Calculated properties

zinc-blende GeSi (F-43m), zirconium substituting for silicon (Zr_{Si}), ordered approximant, charge state 0, Zr in its relaxed off-site position
functional: DFT-HSE06
remark: from a small supercell, whose images affect the defect strongly
on-site spring constant k_min of zirconium in the most compliant direction: 4.7 eV/Å²
middle eigenvalue of the on-site force-constant matrix of Zr: 16.4 eV/Å²
on-site force constant of Zr along the stiffest direction: 16.4 eV/Å²